Calculated properties

When CdI2-type CoO2 is calculated with Boltzmann equation in r2SCAN+U+rVV10 (remark: without scattering by spins), the minimum over directions of the lattice thermal conductivity κ_l at 300 K from Boltzmann transport using r2SCAN with a Hubbard U correction is 5.88 W/(m K), the ratio of maximum to minimum directional lattice thermal conductivity at 300 K from the Boltzmann transport equation with r2SCAN+U is 40.16 and the average lattice thermal conductivity at 300 K (dispersion-corrected r2SCAN+U) is 159.26 W/(m K).
We ran Boltzmann equation in r2SCAN+U+rVV10 on Co2(TeO3)Cl2 [P21/m, no. 11] (remark: without scattering by spins) and found that its minimum over directions of the lattice thermal conductivity κ_l at 300 K from Boltzmann transport using r2SCAN with a Hubbard U correction is 1.33 W/(m K), its ratio of maximum to minimum directional lattice thermal conductivity at 300 K from r2SCAN+U with van der Waals corrections is 2.7 and its orientation-averaged phonon thermal conductivity at T = 300 K from r²SCAN+U Boltzmann transport calculations is 2.76 W/(m K).
We ran Boltzmann equation in r2SCAN+U+rVV10 on β-TiCl3 [P63/mcm, no. 193] (remark: without scattering by spins) and found that its minimum over directions of the lattice thermal conductivity κ_l at 300 K from Boltzmann transport using r2SCAN with a Hubbard U correction is 0.88 W/(m K), its ratio of maximum to minimum directional lattice thermal conductivity at 300 K from the Boltzmann transport equation with r2SCAN+U is 16.34 and its average lattice thermal conductivity at 300 K (dispersion-corrected r2SCAN+U) is 5.36 W/(m K).
We ran Boltzmann equation in r2SCAN+U on the magnesium vanadium oxide Mg3VO4 [Pm-3m, no. 221] (temperature: 300) (remark: without scattering by spins) and found that its minimum over directions of the lattice thermal conductivity κ_l at 300 K from Boltzmann transport using r2SCAN with a Hubbard U correction is 44.57 W/(m K) and its ratio of maximum to minimum directional lattice thermal conductivity at 300 K from the Boltzmann transport equation with r2SCAN+U is 1.00.